crystal, symmetry, case, method, remark, result
aqueous Ga-N scission with OH⁻ as the etching species (Ga(OH)2(H2O)-NHGa(OH)2(H2O) cluster for GaN), -, "extra explicit H2O: 3, etchant: 1 mol/L, reaction type: hydrolysis", LC-ωPBE-D3(BJ)/SMD//B3LYP-D4, "this method missed its lab check; the metal has fewer neighbors than in many solids, so may react far more easily than its film; the metal may hold too few waters; ωB97M-V's barriers on metals are below measured ones; forms with a further bridge, which can be much lower, were left out", "Gibbs energy barrier at 25 °C (largest rise from the reactants or any minimum reached first) 67.2 kJ/mol; log10 of the Eyring rate per bond in s⁻¹ (25 °C, 1 mol/L of etchant) 1.0"
bcc tantalum, -, substitutional Ag impurity, RPBE, the same calculation in PBEsol missed its lab check, isotropic principal value of the elastic dipole (positive if it expands the crystal) -0.7 eV
SiH3 adsorbed on Ni-terminated δ-Ni2Si(100) (axes b < a < c), -, -, rev-vdW-DF2, this method missed its lab check, formation energy (against SiH4(g) and H2(g)) -1.87 eV
"missing O atom with H added, near the boundary of amorphous Al2O3 on amorphous In3GaZn2O8", -, "within non-crystalline Al2O3, 0.4 Å from interface no. 1", HSE06 hybrid DFT, one site in one model; the passivant doesn't stay bonded at the defect; its depth differs with its charge, "net spin moment (charge state +3) 0.00 μB; length of the H atom's shortest bond, to O (charge state +3) 0.971 Å; intrinsic atomic orbital (IAO) charge of the H atom (charge state +3) 0.40 e"
"ClF3 adsorbed on Ir(111), with a quarter layer of O in fcc hollows (2×2)", -, "coverage 0.98 per nm², intact", rev-vdW-DF2, "not checked against measurements; partly dissociated, with a bond stretched by over 18%; at best metastable, as a reacted form is lower in r2SCAN+rVV10", adsorption energy (negative if bound) -0.83 eV
"wz-Al0.75Sc0.25N with Hf and compensating vacancies on 18.8% and 6.25% of the cation lattice sites, respectively", -, "stress-free, Al24Sc12Hf9N48 SQS supercell, one configuration", HSE06 hybrid DFT, the same calculation in r2SCAN+rVV10 missed its lab check, optical permittivity perpendicular to c 5.11; optical permittivity along c 5.54
diamond cubic Si, Fd-3m, "interstitial Nb, net spin 2 μB at charge +1 and 1 μB at charge 0", HSE06 + one-dimensional multiphonon theory, "the carrier changes its orbital on the way; from an extrapolated curve; other routes probably dominate; such values missed their lab check badly, and real capture can be far faster", direct multiphonon capture cross-section at 300 K (electron capture at charge +1) 9.4e-21 cm²; direct multiphonon capture cross-section at 150 K (electron capture at charge +1) 2e-22 cm²; direct multiphonon capture cross-section at 450 K (electron capture at charge +1) 1.7e-19 cm²; direct multiphonon capture coefficient at 300 K (electron capture at charge +1) 2e-13 cm³/s; activation energy of the capture cross-section near 300 K (electron capture at charge +1) 0.18 eV; direct multiphonon capture cross-section at 300 K (hole capture at charge 0) 1.9e-23 cm²
elementary step *PH → *H + *P on the Al/Ni-terminated (110) surface of NiAl, -, -, optB88-vdW//rev-vdW-DF2, the same calculation in rev-vdW-DF2 missed its lab check, activation barrier from the adsorbed reactant 0.36 eV